Simulation summary

[r²SCAN] A15 Mo3Ge [Pm-3n], (100) surface, ending in half a plane of Mo over Mo2Ge: outward relaxation of surface Mo atoms relative to the slab center = -0.27 Å
[r²SCAN] BaGeTeO6 [P-6c2], neutral O vacancy, O-rich: defect formation energy (no ionic relaxation) = 4.17 eV, total magnetic moment change ΔM = 0.0 μB
[r²SCAN with HSE06 band edges] wurtzite AlAs [P63mc], interstitial As (remark: further charges may be stable): number of unpaired electrons per defect of charge +3 = 0.00, number of unpaired electrons per defect of charge +1 = 0.00, number of unpaired electrons per defect of charge 0 = 1, number of unpaired electrons per defect of charge -1 = 0.00
[HSE06] Cu2MgSiSe2.5S1.5 [Pmn21], randomly substituted solid solution: theoretical band gap = 2.40 eV